Ga1 Ni12 Ti3 (space group P6̄m2, hexagonal) | DFT (r2SCAN) (remark: the magnetic order is undecided) | net moment 0.04 μB per atom
As2 Cs2 Si1 (space group Ibam, orthorhombic) | r2SCAN+rVV10 | net moment 0.00 μB per atom
ZrBe16Ge15As32 (space group P-4) | DFT (r2SCAN) | net moment 0.00 μB per atom
TaTeS (space group P21/m) | r2SCAN+rVV10 | net moment 0.00 μB per atom